Simulation summary

AlH(CH₃)₂ on Al-terminated Al₃Ta(110) with 7.2 Br atoms per nm² preadsorbed (periodic surface cell of 1.4 square nanometres) was studied in rev-vdW-DF2 (remark: this method missed its lab check on clean surfaces; the surface itself rearranges; the layer rearranges into a lower form than its reference; may include a further rebuilding of the surface), where its adsorption energy E_ads (negative = bound) equals -1.10 eV.

S bound to a monovacancy in Ta (No. 229) (S coordinated by 5 Ta, vacancy formation energy included, S referenced to gas-phase S₂) was studied in r2SCAN+rVV10 on rescaled r2SCAN geometries (remark: not checked against measurements), where its energy of solution ΔE_sol (ZPE not included) equals -0.69 eV and its energy of solution corrected for zero-point vibrations using r2SCAN frequencies equals -0.67 eV.

Within r2SCAN+rVV10, the reaction Si-H + HCl → Si-Cl + H2 of one molecule with one Si-H bond in H₁₂Si₁₀₈ model of a-Si:H with 10% H (at one 1.5 Å bond picked as typical, with the attacked Si bonded to H at 1.50, Si at 2.38, Si at 2.39 and Si at 2.41 Å, and the leaving H to 1 Si, with the molecule beside it, before it reacts) (remark: a learned potential made the glass) is found to have a net Bader charge of the silicon atom under attack of 0.46 e, a QTAIM charge of the leaving H atom of -0.63 e, a QTAIM charge of the molecule's Cl atom of -0.42 e and a Bader charge on the transferred H atom of 0.32 e.

Within r2SCAN with semicore states, an O atom (bonded to 3 Ga at 1.91 to 2.00 Å) in a-In-Ga-O (cation ratio In:Ga = 1:2) (pristine, quenched model 3) (remark: such values missed their lab check; a learned potential made the glass) is found to have a ¹⁷O quadrupole coupling C_Q (eQV_zz/h) of 5.55 MHz.